DFT results

Crystal, Case, Functional, Shortest bond of Sc (at its best place at the wall) [Å], Bader charge of Sc (at its best place at the wall) [e], Shortest bond of Sc (in its preferred domain) [Å], Bader charge of Sc (in its preferred domain) [e]
Sc on the Al site at the 180° domain boundary on the (10-10) plane in wurtzite AlN, "the zigzag inversion boundary IDB*, at +4% biaxial strain across the polar axis, charge 0, one defect per 94 Å² of wall", r2SCAN+rVV10, 2.08, 1.91, 2.08, 1.91